V/1T-ZrS2 monolayer (single adatom); PBEsol (remark: the same calculation in r2SCAN+rVV10 missed its lab check on metal adatoms); E_b of the adatom relative to the free atom (negative = bound): -4.927 eV
a single O adatom on bare anatase TiO2(101); HSE06+D3(BJ)//r²SCAN+rVV10 (remark: not checked against measurements); E_b of the adatom relative to the free atom (negative = bound): -1.840 eV
isolated Mo adatom on 2 ML of pseudomorphic Mo on Ru(0001); r²SCAN+rVV10 (remark: this method missed its lab check on metal adatoms; the adatom is partly embedded, or the surface buckles under it; the added element's arrangement is assumed); E_b of the adatom relative to the free atom (negative = bound): -4.558 eV
a single Nb adatom on monolayer WS2; PBEsol (remark: the same calculation in r2SCAN+rVV10 missed its lab check on metal adatoms; the adatom is metastable, as it's lower once it enters or rearranges the surface); E_b of the adatom relative to the free atom (negative = bound): -2.681 eV
isolated Zn adatom on Cu(110); PBEsol (remark: the same calculation in r2SCAN+rVV10 missed its lab check on metal adatoms); E_b of the adatom relative to the free atom (negative = bound): -1.850 eV
a single H adatom on Mg(0001); PBEsol (remark: not checked against measurements); E_b of the adatom relative to the free atom (negative = bound): -2.424 eV
isolated Rh adatom on Zn(0001); PBEsol (remark: the same calculation in r2SCAN+rVV10 missed its lab check on metal adatoms; the adatom is partly embedded, or the surface buckles under it); E_b of the adatom relative to the free atom (negative = bound): -5.025 eV
isolated V adatom on Pt(100); r²SCAN+rVV10 (remark: this method missed its lab check on metal adatoms; functionals disagree on its spin); E_b of the adatom relative to the free atom (negative = bound): -6.363 eV
single Ag adatom on monolayer h-BN under 1.5% of biaxial tension; HSE06+D3(BJ)//r²SCAN+rVV10 (remark: the same calculation in r2SCAN+rVV10 missed its lab check on metal adatoms); E_b of the adatom relative to the free atom (negative = bound): -0.231 eV
isolated Os adatom on Al(111); r²SCAN+rVV10 (remark: this method missed its lab check on metal adatoms; it's partly embedded in the top layer); E_b of the adatom relative to the free atom (negative = bound): -5.887 eV
adsorbed Ir monomer on compressively strained Ag(111) (3%, biaxial); r²SCAN+rVV10 (remark: this method missed its lab check on metal adatoms; functionals disagree on its spin); E_b of the adatom relative to the free atom (negative = bound): -3.169 eV
a single Pt adatom on Ta(100); PBEsol (remark: the same calculation in r2SCAN+rVV10 missed its lab check on metal adatoms); E_b of the adatom relative to the free atom (negative = bound): -8.129 eV